Simulation summary

1. triclinic Fe3VO6 in P-1: r2SCAN+U total magnetic moment per atom 0.00 μB per atom
2. PrSi2 in I41/amd: DFT-PBE volume per atom 21.2 A^3/atom
3. RbZn2AlAs3 in P42/mmc: r2SCAN+rVV10 formation enthalpy -0.47 eV per atom
4. Ag2HgO2 in P43212: DFT-r2SCAN ρ 9.19 g cm⁻³, formation energy with respect to competing phases -19 meV atom⁻¹, atomization energy per atom 2.65 eV per atom
5. triclinic PtTcCl6 in P-1: r2SCAN+rVV10 largest atomic magnetic moment 1.86 μB, μ0M 0.00 T, energy gain of the FM state over the most stable alternative spin configuration -22.5 meV per magnetic atom
6. monoclinic Mn3Mo3O8 in C2/m: r2SCAN+U largest atomic magnetic moment 4.01 μB, μ0M 0.20 T, energy gain of the FM state over the most stable alternative spin configuration -117 meV per magnetic atom
7. tetragonal Ca2MgN2 in I4/mmm: r2SCAN+rVV10 volume per atom 16.8 A^3/atom
8. rhombohedral KNaCd2H6 in R32: DFT-r2SCAN total magnetic moment per atom 0.00 μB per atom
9. tetragonal Ce2IrIn8 in P4/mmm: DFT-PBE total magnetic moment per atom 0.00 μB per atom
10. TlCdVO4 in R3: DFT-HSE06 computed E_gap 4.37 eV
11. monoclinic CuMnF4 in P21/c: DFT-r2SCAN total magnetic moment per atom 0.67 μB per atom
12. rhombohedral Tl5YS4 in R3m: r2SCAN+rVV10 ρ 7.28 g cm⁻³, atomization energy per atom 3.74 eV per atom, electronic density of states at the Fermi level N(EF) 0.113 per eV per atom